{"formula": "ordered KTa0.5Nb0.5O3", "sg": "Imm2, orthorhombic", "xc": "DFT (LDA)", "remark": "doubtful: it includes the strain energy of another functional's geometry", "mixing enthalpy with respect to Amm2 KNbO3 and Amm2 KTaO3 [meV/atom]": 1.248}